First-principles data

diamond cubic Si (111) surface in Fd-3m, 15.8 Å thick hydrogen-passivated film
functional: TPSS
EA: 3.82 eV

HfMgN2 (110) surface in I-42d, d_slab = 3.4 Å
functional: HSE06@PBE
EA: 2.40 eV

PbCl2, ultrathin sheet
functional: DFT (r2SCAN)
EA: 4.18 eV

chalcopyrite InLiTe2 (110) surface, d_slab = 11.5 Å
functional: SCAN
EA: 3.94 eV

AlGaO3 (10-11) surface in R-3, d_slab = 4.0 Å
functional: HSE06@PBE
EA: 3.15 eV

HfSiO4 (010) surface in Cmmm, d_slab = 13.0 Å
functional: HSE06@PBE
EA: 5.02 eV

InAs (001) surface in Pa-3, d_slab = 3.8 Å
functional: DFT (PBEsol)
EA: 3.66 eV
expt.: InAs (phase not stated): electron affinity 4.9 eV (vacuum-cleaved surface)

SnS2, ultrathin sheet
functional: DFT (PBE)
EA: 5.23 eV

TlSe-type InTlTe2 (101) surface, d_slab = 10.9 Å
functional: DFT (PBEsol)
EA: 4.14 eV

β-Si3N4 (0001) surface in P6_3/m, d_slab = 4.4 Å
functional: DFT (PBEsol)
EA: 4.62 eV
expt.: Si3N4 (amorphous): electron affinity 2.1 eV

wurtzite BeO (11-20) surface, d_slab = 8.1 Å
functional: PBE0@PBE
EA: 0.73 eV
expt.: BeO (P63mc): electron affinity 1.5 eV

VTaO5 (010) surface in P2_1/m, d_slab = 7.4 Å
functional: DFT (r2SCAN)
EA: 4.99 eV